DFT results

monoclinic Cu2ZnSiTe2S2 (C2, no. 5); HSE06 hybrid DFT; calculated smallest direct gap 1.80 eV; calculated SOC-corrected band gap 1.70 eV; D_calc 5.04 g/cm^3; decomposition energy ΔEd (compound minus competing phases) 44 meV atom⁻¹